HISS run on Co2Pd2Mn (I4mm) finished: electronic DOS in a window of about ±0.2 eV centered on the Fermi energy = 0.336 states/eV per atom, DOS spin polarization near E_F = -45.79 %, largest local spin magnetic moment μ_spin = 4.104 μB
PBEsol+SOC run on TiCo4Al3 (I4/mmm), at 12 GPa finished: electronic DOS in a window of about ±0.2 eV centered on the Fermi energy = 0.721 states/eV per atom, largest local spin magnetic moment μ_spin = 0.123 μB, magnitude of the largest atomic orbital magnetic moment = 0.002 μB
rev-vdW-DF2 run on SrPtGe3 (I4mm) finished: electronic DOS in a window of about ±0.2 eV centered on the Fermi energy = 0.340 states/eV per atom
SCAN+rVV10 run on VMo2Se2Te4 (P3m1), on the lattice of HfMo2Se2Te4 finished: electronic DOS in a window of about ±0.2 eV centered on the Fermi energy = 0.283 states/eV per atom, DOS spin polarization near E_F = 32.73 %, largest local spin magnetic moment μ_spin = 1.539 μB
PBEsol run on NiCuSn8 (C222) finished: electronic DOS in a window of about ±0.2 eV centered on the Fermi energy = 0.392 states/eV per atom
r2SCAN run on In2Ge (Fm-3m) (remark: doubtful) finished: electronic DOS in a window of about ±0.2 eV centered on the Fermi energy = 0.229 states/eV per atom, average electron speed at the Fermi level = 8.944 10⁵ m/s
BEEF-vdW run on Hf2Co3Ga (R-3m) finished: electronic DOS in a window of about ±0.2 eV centered on the Fermi energy = 0.800 states/eV per atom
PBEsol run on Fe5PtPdNi3 (Amm2) finished: electronic DOS in a window of about ±0.2 eV centered on the Fermi energy = 0.610 states/eV per atom, DOS spin polarization near E_F = -41.27 %, largest local spin magnetic moment μ_spin = 2.801 μB
rev-vdW-DF2 run on Hf3W (Immm) finished: electronic DOS in a window of about ±0.2 eV centered on the Fermi energy = 0.968 states/eV per atom, average electron speed at the Fermi level = 3.632 10⁵ m/s
r2SCAN run on Co2RhNi2Al5 (Amm2), -1% biaxial strain in the (010) plane finished: electronic DOS in a window of about ±0.2 eV centered on the Fermi energy = 0.477 states/eV per atom, energy difference ΔE with respect to the unstrained lattice = 3.164 meV/atom, average of the two in-plane principal stresses (tension taken as positive) = -4.303 GPa
PBEsol run on YZnAl (P63/mmc) (remark: doubtful: the average over energy may be far from the value at the Fermi level itself, and can even change the other way) finished: electronic DOS in a window of about ±0.2 eV centered on the Fermi energy = 0.620 states/eV per atom
SOGGA run on Zr3Se2Te4 (P-3m1), -2.25% biaxial strain in the (0001) plane, other dimensions held finished: electronic DOS in a window of about ±0.2 eV centered on the Fermi energy = 0.310 states/eV per atom
PBEsol run on Mn2NiAl2B2 (Cmmm) finished: electronic DOS in a window of about ±0.2 eV centered on the Fermi energy = 0.491 states/eV per atom, DOS spin polarization near E_F = 2.04 %, largest local spin magnetic moment μ_spin = 0.070 μB
PBEsol run on LiO2 (Pnnm) finished: electronic DOS in a window of about ±0.2 eV centered on the Fermi energy = 0.571 states/eV per atom
HSE06 run on NaAc2RuSe6 (Fm-3m) (remark: not the ground state; doubtful) finished: electronic DOS in a window of about ±0.2 eV centered on the Fermi energy = 0.347 states/eV per atom, DOS spin polarization near E_F = -88.22 %
rev-vdW-DF2 run on Ta2Si (I4/mcm), +1.6% uniaxial strain along [110] finished: electronic DOS in a window of about ±0.2 eV centered on the Fermi energy = 0.555 states/eV per atom
r2SCAN run on NiAg2CuO4 (P2/m) (remark: doubtful) finished: electronic DOS in a window of about ±0.2 eV centered on the Fermi energy = 0.283 states/eV per atom, DOS spin polarization near E_F = 6.78 %
r2SCAN-L run on TeSe (Fm-3m) finished: electronic DOS in a window of about ±0.2 eV centered on the Fermi energy = 0.569 states/eV per atom, average electron speed at the Fermi level = 15.07 10⁵ m/s, relative total energy (P1 phase taken as zero) = 163.6 meV/atom
LDA run on Ti3NiTe6 (R-3) finished: electronic DOS in a window of about ±0.2 eV centered on the Fermi energy = 0.573 states/eV per atom
optB88-vdW run on Ca2Pd3AgGa4 (P-4m2) finished: electronic DOS in a window of about ±0.2 eV centered on the Fermi energy = 0.513 states/eV per atom
MS2 run on LaGa2 (P6/mmm), -1% uniaxial strain along [1-100] finished: electronic DOS in a window of about ±0.2 eV centered on the Fermi energy = 0.535 states/eV per atom, average electron speed at the Fermi level = 4.810 10⁵ m/s, energy difference ΔE with respect to the unstrained lattice = 1.207 meV/atom, uniaxial stress (tension positive) = -1.530 GPa
GFN1-xTB (tight binding) run on Zr2TiSe6 (P-31m) (remark: doubtful: it relaxed to a cell whose proportions differ from the given one's by over 8%) finished: electronic DOS in a window of about ±0.2 eV centered on the Fermi energy = 1.331 states/eV per atom, c11 = 79.46 GPa, c12 = 26.30 GPa, c13 = 22.58 GPa, c33 = 66.61 GPa, c44 = -5.65 GPa
PBEsol run on Sr2Zn3Ga4Si (P-4m2), -1.6% biaxial strain in the (001) plane (remark: doubtful) finished: electronic DOS in a window of about ±0.2 eV centered on the Fermi energy = 0.353 states/eV per atom, energy difference ΔE with respect to the unstrained lattice = 3.355 meV/atom
PBEsol run on CoCu (C2) finished: electronic DOS in a window of about ±0.2 eV centered on the Fermi energy = 0.910 states/eV per atom, DOS spin polarization near E_F = -63.19 %, largest local spin magnetic moment μ_spin = 1.621 μB
r2SCAN run on TaMoCo4Al2 (P4/mmm), +0.75% biaxial strain in the (001) plane finished: electronic DOS in a window of about ±0.2 eV centered on the Fermi energy = 0.302 states/eV per atom, DOS spin polarization near E_F = 93.91 %, largest local spin magnetic moment μ_spin = 1.249 μB
PBEsol run on Ge2Si2C (Imm2), -3.6% biaxial strain in the (100) plane finished: electronic DOS in a window of about ±0.2 eV centered on the Fermi energy = 0.095 states/eV per atom, energy difference ΔE with respect to the unstrained lattice = 25.88 meV/atom, average of the two in-plane principal stresses (tension taken as positive) = -7.143 GPa
r2SCAN run on Ta2MoSiC4 (P3m1) finished: electronic DOS in a window of about ±0.2 eV centered on the Fermi energy = 0.510 states/eV per atom
PBEsol run on C11b NbSi2 finished: electronic DOS in a window of about ±0.2 eV centered on the Fermi energy = 0.311 states/eV per atom, average electron speed at the Fermi level = 6.792 10⁵ m/s
PBEsol run on hcp Al finished: electronic DOS in a window of about ±0.2 eV centered on the Fermi energy = 0.411 states/eV per atom, average electron speed at the Fermi level = 15.07 10⁵ m/s, G_VRH = 22.80 GPa, E_VRH = 62.40 GPa, relative total energy (Pm-3n phase taken as zero) = -48.26 meV/atom, Hill-averaged Poisson ratio = 0.369; vs lab value: Al (Fm-3m): shear modulus 25 GPa; Al (fcc, Fm-3m): Young's modulus 70 GPa, Poisson's ratio 0.35
rMS-RPBEl run on MnRhNiAl (Pmmm) finished: electronic DOS in a window of about ±0.2 eV centered on the Fermi energy = 0.330 states/eV per atom, average electron speed at the Fermi level = 4.966 10⁵ m/s, DOS spin polarization near E_F = 21.85 %, largest local spin magnetic moment μ_spin = 3.681 μB
N12 run on Ge3SSe2Te3 (P3m1) finished: electronic DOS in a window of about ±0.2 eV centered on the Fermi energy = 0.617 states/eV per atom
rev-vdW-DF2 run on Cd4Se3Te (P4/mmm) finished: electronic DOS in a window of about ±0.2 eV centered on the Fermi energy = 0.304 states/eV per atom